Relaxed structures from a DFT study of Sn on Si's site at the C core of the Lomer edge dislocation in SiC (F-43m)

They can include metastable forms and reference structures, such as a clean host or a free molecule. Learned potentials proposed many of the starting structures, and made any amorphous part.

The defect in the dipole's cell (C280Si279Sn), relaxed in r2SCAN:
560
Lattice="15.3561 -15.482 -1.5404 15.3562 15.482 1.5401 0 0 12.3218" pbc="T T T"
Si 15.315 -13.821 0.001
C 13.921 -12.651 0
C 16.971 -12.725 0
Si 15.755 -9.395 0.001
Si 18.831 -9.444 0
Si 12.752 -9.312 0.003
Si 9.764 -9.172 0.018
C 20.434 -8.355 0
C 14.288 -8.259 0.002
C 17.319 -8.304 0.001
C 8.187 -8.199 -0.001
C 11.299 -8.178 0.017
Si 6.647 -5.161 0
Si 9.727 -5.161 0
Si 12.74 -5.066 0.002
Si 15.735 -4.987 0.001
Si 18.822 -4.951 0
Si 21.966 -4.884 0
Si 25.121 -4.884 0
C 8.187 -4.177 0
C 5.176 -4.058 0
C 11.199 -4.058 0
C 14.169 -3.902 0.001
C 17.218 -3.86 0
C 20.34 -3.795 0
C 26.748 -3.795 0
C 23.544 -3.698 0
Si 7.037 -1.039 0
Si 9.337 -1.04 0
Si 4.176 -0.677 0
Si 12.198 -0.677 0
Si 1.124 -0.583 0
Si 15.251 -0.583 0
Si 18.356 -0.517 0
Si 28.732 -0.517 0
Si 21.551 -0.366 0
Si 25.536 -0.366 0
C 15.066 -14.906 1.541
Si 14.075 -11.563 1.541
Si 17.124 -11.633 1.54
C 18.761 -10.562 1.54
C 15.666 -10.489 1.54
C 12.679 -10.372 1.541
Si 8.187 -7.181 1.541
Si 14.293 -7.191 1.543
Si 17.328 -7.193 1.541
Si 20.436 -7.207 1.54
Si 23.544 -7.211 1.54
C 6.639 -6.173 1.542
C 9.736 -6.173 1.542
C 12.789 -6.105 1.547
C 15.793 -6.08 1.542
C 18.869 -6.077 1.541
C 21.989 -6.039 1.54
Si 8.187 -3.174 1.54
Si 5.249 -3.015 1.54
Si 11.126 -3.015 1.54
Si 14.043 -2.819 1.541
Si 17.098 -2.759 1.541
Si 20.256 -2.671 1.54
Si 26.831 -2.671 1.54
Si 23.544 -2.543 1.54
C 6.771 -2.048 1.54
C 9.604 -2.048 1.54
C 3.928 -1.758 1.541
C 12.447 -1.758 1.54
C 15.467 -1.669 1.541
C 18.561 -1.613 1.54
C 28.527 -1.613 1.54
C 21.771 -1.486 1.54
C 25.316 -1.486 1.54
Si 6.234 1.434 1.54
Si 10.14 1.434 1.54
Si 3.048 1.597 1.541
Si 13.327 1.596 1.541
Si 16.416 1.661 1.541
Si 19.435 1.758 1.541
Si 27.652 1.758 1.541
C 8.187 2.407 1.54
C 4.78 2.654 1.54
C 11.594 2.654 1.54
C 14.76 2.756 1.54
C 17.81 2.831 1.54
C 20.701 3.048 1.54
C 26.387 3.048 1.54
Si 6.623 5.942 1.541
Si 9.752 5.942 1.541
Si 12.9 6.038 1.541
Si 15.976 6.086 1.541
Si 18.979 6.17 1.544
C 8.187 7.107 1.541
C 11.297 7.126 1.541
C 14.412 7.178 1.541
C 17.443 7.223 1.542
Si 18.991 10.416 1.542
Si 12.909 10.531 1.541
Si 15.996 10.495 1.541
C 14.513 11.622 1.541
C 17.562 11.58 1.541
Si 11.287 -7.169 1.551
Si 22.24 2.045 1.577
Si 24.848 2.045 1.577
Si 21.967 6.31 1.558
C 20.432 7.304 1.557
C 23.544 3.226 1.714
Si 15.312 -13.82 3.081
C 13.914 -12.652 3.081
C 16.967 -12.725 3.081
Si 15.748 -9.397 3.081
Si 18.828 -9.444 3.081
Si 12.739 -9.317 3.081
Si 9.733 -9.198 3.083
C 20.432 -8.356 3.08
C 14.278 -8.263 3.081
C 17.314 -8.306 3.08
C 8.187 -8.19 3.082
C 11.275 -8.2 3.083
Si 6.648 -5.157 3.081
Si 9.726 -5.157 3.081
Si 12.741 -5.063 3.084
Si 15.734 -4.987 3.081
Si 18.821 -4.951 3.08
Si 21.966 -4.885 3.08
Si 25.121 -4.885 3.08
C 8.187 -4.174 3.081
C 5.176 -4.056 3.081
C 11.198 -4.056 3.081
C 14.169 -3.9 3.083
C 17.217 -3.86 3.081
C 20.339 -3.796 3.08
C 26.748 -3.796 3.08
C 23.544 -3.699 3.08
Si 7.037 -1.039 3.08
Si 9.337 -1.039 3.08
Si 4.176 -0.677 3.081
Si 12.198 -0.677 3.081
Si 1.123 -0.582 3.081
Si 15.252 -0.582 3.081
Si 18.355 -0.517 3.081
Si 28.732 -0.517 3.081
Si 21.547 -0.389 3.092
Si 25.54 -0.389 3.092
C 5.896 0.376 3.081
C 10.479 0.376 3.081
C 2.797 0.515 3.081
C 13.577 0.515 3.081
C 16.665 0.576 3.081
C 19.761 0.67 3.081
C 27.327 0.67 3.081
C 22.723 1.025 3.109
C 24.364 1.025 3.109
Si 8.187 3.575 3.081
Si 4.907 3.759 3.081
Si 11.467 3.759 3.081
Si 14.607 3.849 3.081
Si 17.656 3.918 3.081
Si 20.609 4.101 3.081
Si 26.478 4.101 3.081
Si 23.544 4.295 3.136
C 6.596 4.78 3.081
C 9.778 4.78 3.081
C 12.97 4.92 3.081
C 16.065 4.993 3.081
C 19.052 5.109 3.081
C 22.01 5.277 3.083
C 25.077 5.277 3.083
Si 11.295 8.275 3.081
Si 14.403 8.289 3.081
Si 17.438 8.291 3.083
Si 20.444 8.313 3.091
C 9.742 9.442 3.081
C 12.862 9.405 3.081
C 15.938 9.402 3.082
C 18.942 9.377 3.087
Si 14.633 12.723 3.081
Si 17.687 12.663 3.081
C 16.264 13.813 3.081
C 15.064 -14.905 4.621
Si 14.072 -11.564 4.621
Si 17.122 -11.633 4.621
C 18.759 -10.562 4.621
C 15.664 -10.49 4.621
C 12.676 -10.374 4.621
Si 8.187 -7.177 4.621
Si 11.276 -7.179 4.621
Si 14.289 -7.194 4.621
Si 17.325 -7.194 4.62
Si 20.435 -7.208 4.62
Si 23.544 -7.212 4.62
C 6.639 -6.172 4.621
C 9.736 -6.172 4.621
C 12.782 -6.112 4.621
C 15.79 -6.081 4.621
C 18.867 -6.079 4.62
C 21.988 -6.041 4.62
Si 8.187 -3.172 4.621
Si 5.25 -3.014 4.621
Si 11.125 -3.014 4.621
Si 14.044 -2.816 4.621
Si 17.098 -2.759 4.621
Si 20.253 -2.677 4.624
Si 26.834 -2.678 4.624
Si 23.544 -2.55 4.623
C 6.771 -2.046 4.621
C 9.604 -2.047 4.621
C 3.928 -1.757 4.621
C 12.447 -1.757 4.621
C 15.468 -1.667 4.621
C 18.561 -1.614 4.621
C 28.527 -1.614 4.621
C 21.767 -1.5 4.627
C 25.321 -1.5 4.627
Si 6.233 1.434 4.621
Si 10.142 1.434 4.621
Si 3.046 1.597 4.621
Si 13.329 1.597 4.621
Si 16.419 1.662 4.621
Si 19.44 1.756 4.621
Si 27.647 1.756 4.621
Si 22.256 2.074 4.628
Si 24.832 2.074 4.628
C 8.187 2.407 4.621
C 4.779 2.654 4.621
C 11.596 2.654 4.621
C 14.764 2.757 4.621
C 17.817 2.83 4.621
C 20.704 3.045 4.621
C 26.383 3.045 4.62
C 23.544 3.313 4.648
Si 6.622 5.942 4.621
Si 9.753 5.942 4.621
Si 12.903 6.037 4.621
Si 15.983 6.085 4.621
Si 18.992 6.165 4.622
Si 21.998 6.284 4.624
C 8.187 7.107 4.621
C 11.299 7.126 4.621
C 14.417 7.176 4.621
C 17.453 7.219 4.621
C 20.456 7.282 4.623
Si 18.99 10.419 4.624
Si 12.91 10.531 4.621
Si 15.997 10.495 4.622
C 14.514 11.622 4.621
C 17.562 11.582 4.623
Si 15.312 -13.82 6.161
C 13.914 -12.652 6.161
C 16.967 -12.725 6.161
Si 15.748 -9.397 6.161
Si 18.828 -9.444 6.161
Si 12.739 -9.317 6.161
Si 9.733 -9.198 6.158
C 20.432 -8.356 6.161
C 14.278 -8.263 6.161
C 17.314 -8.305 6.161
C 8.187 -8.19 6.16
C 11.275 -8.2 6.159
Si 6.649 -5.158 6.161
Si 9.726 -5.158 6.161
Si 12.74 -5.063 6.158
Si 15.734 -4.987 6.16
Si 18.819 -4.954 6.161
Si 21.965 -4.887 6.161
Si 25.122 -4.888 6.161
C 8.187 -4.174 6.161
C 5.176 -4.056 6.161
C 11.198 -4.056 6.161
C 14.169 -3.9 6.159
C 17.217 -3.861 6.161
C 20.336 -3.802 6.161
C 26.751 -3.802 6.161
C 23.544 -3.704 6.161
Si 7.037 -1.038 6.162
Si 9.338 -1.039 6.162
Si 4.176 -0.676 6.162
Si 12.199 -0.676 6.161
Si 1.123 -0.581 6.161
Si 15.252 -0.581 6.161
Si 18.356 -0.518 6.161
Si 28.731 -0.517 6.161
Si 21.549 -0.377 6.161
Si 25.538 -0.377 6.161
C 5.896 0.377 6.162
C 10.479 0.377 6.162
C 2.797 0.515 6.162
C 13.578 0.515 6.161
C 16.667 0.577 6.161
C 19.763 0.67 6.161
C 27.325 0.67 6.161
C 22.725 1.053 6.161
C 24.363 1.053 6.161
Si 8.187 3.575 6.161
Si 4.906 3.76 6.161
Si 11.468 3.759 6.161
Si 14.609 3.849 6.161
Si 17.659 3.918 6.161
Si 20.611 4.099 6.161
Si 26.476 4.099 6.161
Si 23.544 4.29 6.161
C 6.596 4.78 6.161
C 9.779 4.78 6.161
C 12.971 4.919 6.161
C 16.068 4.992 6.161
C 19.055 5.108 6.161
C 22.012 5.274 6.161
C 25.075 5.274 6.161
Si 11.296 8.274 6.161
Si 14.406 8.287 6.161
Si 17.442 8.288 6.161
Si 20.455 8.303 6.161
C 9.743 9.441 6.161
C 12.864 9.403 6.16
C 15.941 9.401 6.161
C 18.949 9.37 6.161
Si 14.634 12.723 6.161
Si 17.687 12.666 6.161
C 16.263 13.815 6.162
C 15.066 -14.907 7.701
Si 14.075 -11.563 7.701
Si 17.124 -11.632 7.701
C 18.761 -10.562 7.701
C 15.666 -10.489 7.701
C 12.679 -10.372 7.701
Si 8.187 -7.181 7.701
Si 11.286 -7.169 7.691
Si 14.293 -7.191 7.699
Si 17.327 -7.194 7.701
Si 20.435 -7.207 7.702
Si 23.544 -7.212 7.702
C 6.639 -6.174 7.7
C 9.736 -6.174 7.7
C 12.789 -6.105 7.695
C 15.793 -6.08 7.7
C 18.868 -6.078 7.702
C 21.988 -6.041 7.702
Si 8.187 -3.174 7.702
Si 5.249 -3.015 7.702
Si 11.125 -3.015 7.701
Si 14.043 -2.819 7.701
Si 17.097 -2.759 7.701
Si 20.253 -2.678 7.698
Si 26.834 -2.678 7.698
Si 23.544 -2.55 7.699
C 6.771 -2.048 7.702
C 9.604 -2.048 7.702
C 3.928 -1.758 7.702
C 12.447 -1.758 7.701
C 15.467 -1.669 7.701
C 18.56 -1.614 7.701
C 28.527 -1.614 7.701
C 21.767 -1.5 7.695
C 25.321 -1.5 7.695
Si 6.233 1.434 7.702
Si 10.142 1.434 7.702
Si 3.046 1.597 7.702
Si 13.329 1.597 7.702
Si 16.419 1.662 7.701
Si 19.44 1.756 7.701
Si 27.647 1.756 7.701
Si 22.256 2.074 7.694
Si 24.832 2.074 7.694
C 8.187 2.407 7.702
C 4.779 2.654 7.702
C 11.596 2.654 7.702
C 14.764 2.757 7.702
C 17.817 2.83 7.702
C 20.704 3.045 7.702
C 26.383 3.045 7.702
C 23.544 3.313 7.675
Si 6.622 5.942 7.701
Si 9.753 5.942 7.701
Si 12.903 6.037 7.701
Si 15.983 6.085 7.701
Si 18.992 6.165 7.701
Si 21.998 6.284 7.699
C 8.187 7.107 7.701
C 11.299 7.126 7.701
C 14.417 7.176 7.701
C 17.453 7.219 7.701
C 20.456 7.282 7.699
Si 18.99 10.419 7.698
Si 12.912 10.528 7.701
Si 15.997 10.495 7.701
C 14.514 11.621 7.701
C 17.562 11.582 7.699
Si 15.316 -13.821 9.241
C 13.921 -12.651 9.242
C 16.971 -12.725 9.242
Si 15.755 -9.396 9.241
Si 18.831 -9.444 9.242
Si 12.752 -9.312 9.239
Si 9.764 -9.172 9.224
C 20.434 -8.356 9.242
C 14.288 -8.259 9.24
C 17.319 -8.304 9.241
C 8.187 -8.199 9.243
C 11.299 -8.178 9.225
Si 6.647 -5.161 9.242
Si 9.727 -5.161 9.242
Si 12.74 -5.067 9.24
Si 15.735 -4.987 9.241
Si 18.822 -4.951 9.242
Si 21.966 -4.884 9.242
Si 25.121 -4.885 9.242
C 8.187 -4.177 9.242
C 5.176 -4.058 9.242
C 11.199 -4.058 9.242
C 14.169 -3.902 9.241
C 17.218 -3.86 9.241
C 20.339 -3.796 9.242
C 26.748 -3.796 9.242
C 23.544 -3.699 9.242
Si 7.037 -1.039 9.242
Si 9.338 -1.04 9.242
Si 4.176 -0.677 9.242
Si 12.199 -0.677 9.242
Si 1.124 -0.583 9.241
Si 15.251 -0.583 9.241
Si 18.355 -0.518 9.241
Si 28.732 -0.518 9.241
Si 21.547 -0.389 9.23
Si 25.541 -0.389 9.23
C 5.896 0.376 9.242
C 10.479 0.376 9.242
C 2.798 0.514 9.242
C 13.577 0.514 9.241
C 16.665 0.576 9.241
C 19.761 0.67 9.241
C 27.327 0.67 9.241
C 22.724 1.025 9.214
C 24.364 1.025 9.214
Si 8.187 3.575 9.242
Si 4.907 3.76 9.242
Si 11.467 3.759 9.242
Si 14.607 3.849 9.242
Si 17.656 3.919 9.242
Si 20.609 4.101 9.241
Si 26.478 4.101 9.241
Si 23.544 4.294 9.186
C 6.596 4.78 9.242
C 9.778 4.78 9.242
C 12.97 4.92 9.242
C 16.065 4.993 9.242
C 19.052 5.109 9.242
C 22.01 5.277 9.239
C 25.077 5.277 9.239
Si 11.295 8.275 9.242
Si 14.404 8.288 9.242
Si 17.438 8.291 9.24
Si 20.445 8.313 9.231
C 9.743 9.441 9.242
C 12.863 9.404 9.242
C 15.938 9.402 9.241
C 18.942 9.377 9.235
Si 14.634 12.723 9.241
Si 17.688 12.663 9.241
C 16.264 13.813 9.241
C 23.544 3.226 10.609
Si 22.24 2.045 10.746
Si 24.848 2.045 10.746
C 15.066 -14.906 10.782
Si 14.1 -11.563 10.782
Si 17.134 -11.633 10.782
C 18.767 -10.562 10.782
C 15.683 -10.487 10.782
C 12.723 -10.368 10.782
Si 8.187 -7.183 10.782
Si 11.285 -7.177 10.782
Si 14.294 -7.192 10.782
Si 17.329 -7.193 10.782
Si 20.436 -7.207 10.782
Si 23.544 -7.211 10.782
C 6.638 -6.178 10.782
C 9.737 -6.178 10.782
C 12.788 -6.11 10.782
C 15.793 -6.08 10.782
C 18.87 -6.077 10.782
C 21.989 -6.039 10.782
Si 8.187 -3.175 10.782
Si 5.249 -3.016 10.782
Si 11.126 -3.016 10.782
Si 14.043 -2.819 10.782
Si 17.098 -2.759 10.782
Si 20.256 -2.671 10.783
Si 26.831 -2.671 10.783
Si 23.544 -2.543 10.782
C 6.771 -2.049 10.782
C 9.604 -2.049 10.782
C 3.928 -1.758 10.782
C 12.446 -1.758 10.782
C 15.467 -1.669 10.782
C 18.561 -1.613 10.782
C 28.527 -1.613 10.782
C 21.771 -1.486 10.782
C 25.316 -1.486 10.782
Si 6.234 1.434 10.782
Si 10.14 1.434 10.782
Si 3.048 1.596 10.782
Si 13.326 1.596 10.782
Si 16.415 1.661 10.781
Si 19.435 1.758 10.781
Si 27.652 1.758 10.781
C 8.187 2.407 10.782
C 4.78 2.654 10.782
C 11.594 2.654 10.782
C 14.76 2.756 10.782
C 17.81 2.83 10.782
C 20.701 3.048 10.782
C 26.387 3.048 10.782
Si 6.623 5.942 10.782
Si 9.752 5.942 10.782
Si 12.9 6.038 10.782
Si 15.976 6.086 10.782
Si 18.979 6.17 10.779
Si 21.967 6.31 10.764
C 8.187 7.107 10.782
C 11.297 7.126 10.782
C 14.412 7.177 10.782
C 17.443 7.223 10.78
C 20.432 7.304 10.765
Si 18.991 10.415 10.78
Si 12.91 10.531 10.782
Si 15.996 10.495 10.782
C 14.513 11.622 10.782
C 17.562 11.58 10.781
C 5.896 0.376 12.322
C 10.478 0.376 12.322
C 2.798 0.514 12.322
C 13.577 0.514 12.322
C 16.665 0.576 12.322
C 19.761 0.673 12.322
C 27.327 0.673 12.322
C 22.726 1.077 12.322
C 24.361 1.076 12.322
Si 8.187 3.575 12.322
Si 4.91 3.759 12.322
Si 11.464 3.759 12.322
Si 14.597 3.849 12.322
Si 17.631 3.919 12.322
Si 20.553 4.106 12.322
Si 26.535 4.106 12.322
Sn 23.544 4.287 12.322
C 6.598 4.78 12.322
C 9.777 4.78 12.322
C 12.964 4.92 12.322
C 16.048 4.994 12.322
C 19.008 5.114 12.322
C 21.837 5.378 12.322
C 25.251 5.378 12.322
Si 11.295 8.275 12.322
Si 14.402 8.289 12.322
Si 17.437 8.29 12.322
Si 20.446 8.305 12.322
C 9.742 9.443 12.322
C 12.862 9.405 12.323
C 15.937 9.402 12.322
C 18.943 9.372 12.322
Si 14.633 12.723 12.322
Si 17.687 12.663 12.322
C 16.264 13.813 12.322
